First-principles data

NiAl(110) + 13.0 N/nm² (adsorbed on the bare surface), reaction 1/2 N2(g) → N(surface), 0.92 nm² cell by rev-vdW-DF2//r2SCAN+rVV10 (remark: r2SCAN+rVV10 missed its lab check; a rebuilt layer, which a real surface needn't reach; its electronic state is in doubt; r2SCAN+rVV10's magnetism here may be an artefact) -> mean differential reaction energy over the range from zero to this coverage -0.67 eV, coverage-averaged reaction energy, 8.7 nm⁻² → this coverage -0.94 eV
pristine Ru(0001), Br atom (bonded to Si) of intact adsorbed SiBr4, coverage 0.99 per nm² by PBEsol ΔSCF on r2SCAN+rVV10 geometries (remark: not checked against measurements; at best metastable, as a reacted form is lower; a charge-transfer final state, so the main line may lie higher) -> BE(Br 3d5/2) + Φ(adsorbate-free surface) − BE(Br 3d5/2, Br bonded to Si in SiBr4 gas) -1.47 eV
amorphous SiO2 with 2.1 OSiMe3 and 2.1 OH per nm², etch step (*O)3Si(OH) + HF(g) + H2O(g) → (*O)2SiF(OH) + *OH + H2O(g) (HF breaking the Si-O back bond, with H2O as the proton's relay), at the Si that starts bonded to O at 1.60, O at 1.61, O at 1.62 and O at 1.65 Å, whose 1.61 Å bond breaks, 1.45 nm² cell by RPBE//r2SCAN+rVV10 (remark: r2SCAN+rVV10 missed its lab check on barriers; a higher saddle may lie on the way; a lower path may exist; one patch of a glass that a learned potential made; one site of one small amorphous model) -> Ea (from the adsorbed state) 1.88 eV, ΔE‡ measured from the separated reactants 1.31 eV
bare WC(0001), ending in W, ordered monolayer of the phosphonic acid C8H19O3P (R-PO(OH)2 → RPO3H* + ½ H2, R = octyl), 3.9 molecules per nm², 2 per cell by rev-vdW-DF2 (remark: this kind of calculation missed its lab check) -> monolayer height, measured from the uncoated surface's highest atom to the molecules' highest atom with H omitted 10.6 Å